hydroxylated wurtzite ZnO(0001) with a bridging OH density of 5.6 × 10¹⁴ cm⁻², F atom (bonded to Cl) of intact adsorbed ClF3, 0.92 nm⁻² coverage
functional: r²SCAN+rVV10
remark: the slab has an unscreened polarization field; partly dissociated, with a bond stretched by over 18%; at best metastable, as a reacted form is lower; a bond of the surface opens
r(F-Cl): 1.70 Å
height relative to the topmost heavy atom of the surface before adsorption: 2.3 Å